{"formula": "YHf4Ru5(110) surface", "sg": "P4/mmm", "case": "film thickness 4.6 Å", "xc": "DFT-r2SCAN", "mean nearest-neighbour distance [Å]": 2.629, "film thickness measured between the outermost atomic centers [Å]": 2.611, "minimum interatomic distance [Å]": 2.557}
{"formula": "NbCrS5", "sg": "P2_1/m", "case": "two-dimensional crystal, 2 layers thick", "xc": "r2SCAN+rVV10", "mean nearest-neighbour distance [Å]": 2.292, "out-of-plane distance between the outermost atoms [Å]": 15.12, "average spacing between neighboring layers [Å]": 7.843}
{"formula": "SrAu6Si(10-10) surface", "sg": "R-3m", "case": "film thickness 5.8 Å", "xc": "DFT-r2SCAN", "mean nearest-neighbour distance [Å]": 2.553, "film thickness measured between the outermost atomic centers [Å]": 5.198, "minimum interatomic distance [Å]": 2.412}
{"formula": "RhZn", "case": "(110)-oriented film, thickness ~10 Å, Ni replacing the outermost Rh atoms", "xc": "DFT-PBEsol", "mean nearest-neighbour distance [Å]": 2.492, "out-of-plane distance between the outermost atoms [Å]": 8.403, "distance from a substituted site to the nearest host atom in the film [Å]": 2.418}